DFT results

crystal & space group & system & theory & remark & result \\
\hline
Ga4PAsSb2 & Pmm2 & - & SevenNet-l3i5 (machine-learned potential) & - & B$_{0}$ 52 GPa \\
RbNa2BiBr6 & R3 & - & TASK & doubtful & effective mass of electrons 7.80 m_0 \\
Fe3Co4Ga & P4/mmm & - & HISS & - & calculated electronic band gap 0.0 eV \\
Cd$_{3}$GeN & Pm$\bar{3}$m, cubic & - & PBEsol & - & mean atomic volume 19 Å^3/atom \\
BaRh$_{2}$Sn & R$\bar{3}$m, rhombohedral & -1.5% uniaxial deformation along [0001] & r²SCAN & without LO-TO splitting & maximum zone-center phonon frequency (no LO-TO splitting) 209 1/cm \\
FeO$_{2}$ & P4$_{2}$nm, tetragonal & +0.8% uniaxial deformation along [100] & PBE0 & - & calculated electronic band gap 2.0 eV \\
CuCdScS3 & Cm & on the lattice of CuCdGaS3 & HSE06 & - & lowest zone-center optical phonon frequency (negative if imaginary) 42.20 1/cm \\
Li2SrO2 & P-3m1 & - & PBEsol & - & crystallographic density D$_{x}$ 3.753 g cm⁻³; average nearest-neighbor distance 2.033 Å; a 3.483 Å; c-axis lattice parameter 5.622 Å; average of the 7 shortest interatomic distances from the Li site 2.192 Å \\
SiY$_{3}$ & Pm$\bar{3}$m, cubic & - & r²SCAN & - & formation energy per atom -0.2 eV per atom \\
SiSn & Pmma, orthorhombic & - & MS0 & doubtful: so small a gap may close between the k-points & calculated electronic band gap 0.1 eV \\
CaO$_{2}$Sr & R$\bar{3}$m, rhombohedral & - & PBEsol & - & low-frequency dielectric constant 18 \\
Al$_{3}$As$_{5}$B$_{2}$ & Imm2, orthorhombic & +1.5% biaxial strain parallel to (100) & PBEsol & - & mean atomic volume 19 Å^3/atom \\